First-principles data

At the r²SCAN level, Sc2BrCl2 (No. 12) shows a ΔE_f of -1.9 eV per atom.